a-Ga13Ge39Se48 | a learned potential | mass per unit volume: 4.721 g/cm³ | atomic density: 37.759 atoms/nm³ | average CN: 3.211